First-principles data

| crystal | symmetry | functional | remark | result |
|---|---|---|---|---|
| tetragonal intermetallic Nb2CrRu | P4/mmm, #123 | r²SCAN | - | elastic constant (C11) 428 GPa; elastic constant (C12) 140 GPa; elastic constant (C13) 140 GPa; elastic constant (C33) 437 GPa; elastic constant (C44) 68.1 GPa; elastic constant (C66) 72.6 GPa |
| tetragonal scandium molybdenum germanide (ScMoGe) | P4/nmm, #129 | r²SCAN | elastically unstable | elastic constant (C11) 162 GPa; elastic constant (C12) 183 GPa; elastic constant (C13) 74.5 GPa; elastic constant (C33) 263 GPa; elastic constant (C44) 76.0 GPa; elastic constant (C66) 129 GPa |
| Bi4Ru2O11 | P-1 | r²SCAN | - | elastic constant (C11) 204 GPa; elastic constant (C12) 81.4 GPa; elastic constant (C13) 49.7 GPa; elastic constant (C22) 243 GPa; elastic constant (C23) 61.4 GPa; elastic constant (C33) 184 GPa |
| monoclinic intermetallic Ba2PtIn2 | C2/m, #12 | r²SCAN | - | elastic constant (C46) 1.8 GPa |
| monoclinic FeC6O4Cl2·3H2O | C2/c, #15 | r2SCAN+U+rVV10 | - | elastic constant (C46) 0.2 GPa |
| orthorhombic LaRu2PN | Cmcm, #63 | r²SCAN | - | elastic constant (C44) 57.6 GPa; elastic constant (C55) 76.4 GPa; elastic constant (C66) 81.8 GPa |
| triclinic Mn3Sn(PO4)6 | P1, #1 | r2SCAN+U | - | elastic constant (C11) 125 GPa; elastic constant (C12) 19.1 GPa; elastic constant (C13) 48.2 GPa; elastic constant (C22) 131 GPa; elastic constant (C23) 52.4 GPa; elastic constant (C33) 103 GPa |
| LaFe2SiN | Cmcm | r²SCAN | - | elastic constant (C44) 82.5 GPa; elastic constant (C55) 103 GPa; elastic constant (C66) 85.8 GPa |
| orthorhombic hafnium manganese phosphide (HfMnP) | Pnma, #62 | r²SCAN | - | elastic constant (C44) 133 GPa; elastic constant (C55) 113 GPa; elastic constant (C66) 167 GPa |
| TaRhGa | P63/mmc | r²SCAN | - | elastic constant (C11) 340 GPa; elastic constant (C12) 181 GPa; elastic constant (C13) 140 GPa; elastic constant (C33) 315 GPa; elastic constant (C44) 29.0 GPa |
| Au3Sb2F18 | P21/c | r2SCAN+rVV10 | - | elastic constant (C44) 9.6 GPa; elastic constant (C55) 6.6 GPa; elastic constant (C66) 12.5 GPa; elastic constant (C15) 6.1 GPa; elastic constant (C25) 1.7 GPa; elastic constant (C35) -5.1 GPa |
| monoclinic barium phosphide (Ba2P3) | P2_1/c, #14 | r2SCAN+rVV10 | - | elastic constant (C44) 18.2 GPa; elastic constant (C55) 17.9 GPa; elastic constant (C66) 29.2 GPa; elastic constant (C15) 1.1 GPa; elastic constant (C25) 1.5 GPa; elastic constant (C35) 0.6 GPa |
| monoclinic TiOF | P2/m, #10 | r2SCAN+U | - | elastic constant (C11) 315 GPa; elastic constant (C12) 141 GPa; elastic constant (C13) 24.4 GPa; elastic constant (C22) 343 GPa; elastic constant (C23) 38.4 GPa; elastic constant (C33) 522 GPa |
| β-NaTiP2O7 | - | r2SCAN+U | - | elastic constant (C44) 44.1 GPa; elastic constant (C55) 31.8 GPa; elastic constant (C66) 45.8 GPa; elastic constant (C15) 0.6 GPa; elastic constant (C25) -10.6 GPa; elastic constant (C35) -0.6 GPa |
| K3VO2S2 | P21/c | r²SCAN | - | elastic constant (C46) 2.8 GPa |
| monoclinic intermetallic Ca2RhZn | P2_1/m, #11 | r²SCAN | - | elastic constant (C44) 27.8 GPa; elastic constant (C55) 22.4 GPa; elastic constant (C66) 27.1 GPa; elastic constant (C15) 2.8 GPa; elastic constant (C25) 0.3 GPa; elastic constant (C35) -4.8 GPa |